DFT results

## Tl2PuI2Br4 [Immm]
r2SCAN+rVV10 results
total magnetic moment per atom: 0.00 μB per atom

## orthorhombic Pt3V2Se8 [Pbam]
HSE results
computed direct band gap: 0.85 eV
computed E_g (with SOC): 0.81 eV
computed direct band gap with SOC: 0.84 eV

## orthorhombic Li5CrBr2Cl6 [Cmmm]
r2SCAN+U results
E above hull: 12 meV atom⁻¹
crystal density: 2.72 g/cm³

## La2Ag4InGa3 [P-4m2]
r²SCAN results
In quadrupolar coupling magnitude: 174 MHz
highest-frequency In NQR line: 29.1 MHz

## InAsO4 [I41/amd]
r²SCAN results
hole effective mass in the ab plane: 3.5 m_0
hole eff. mass (c direction): 7.9 m_0

## Zn6InGa8 [R-3]
r²SCAN results
zinc electric field gradient (V_zz): -2.88 ×10²¹ V/m²
Zn-site field-gradient asymmetry parameter: 0.47
Zn quadrupolar coupling magnitude: 8.50 MHz
highest-frequency Zn NQR line: 2.45 MHz
indium electric field gradient (V_zz): -6.74 ×10²¹ V/m²
In-site field-gradient asymmetry parameter: 0.00

## TmCo5P3 [Pnma]
r²SCAN results
average Bader charge of Tm: 1.67 e
average Bader charge of Co: 0.09 e
average Bader charge of P: -0.71 e

## Y6NiS5 [C2/m]
r²SCAN results
Fermi-level DOS projected onto Y 4d orbitals (per eV per Y atom): 0.41
Fermi-level DOS projected onto Ni 3d orbitals (per eV per Ni atom): 0.14
Fermi-level DOS projected onto S 3p orbitals (per eV per S atom): 0.047

## ScGa2Br5 [C2/c]
r2SCAN+rVV10 results
formation enthalpy: -1.21 eV/atom

## monoclinic ZrNi6Zn5 [P2/m]
r²SCAN results
electronic density of states at the Fermi level N(E_F): 0.43 per eV per atom

## cubic HfCu2Ag [Fm-3m]
r²SCAN results
mean atoms-in-molecules (AIM) basin volume for Hf: 13.7 Å³
mean atoms-in-molecules (AIM) basin volume for Cu: 14.5 Å³
mean atoms-in-molecules (AIM) basin volume for Ag: 17.8 Å³

## tetragonal Ca2Au4Ga3Ge [P-4m2]
r²SCAN results
DOS at the Fermi level (SOC included): 0.37 per eV per atom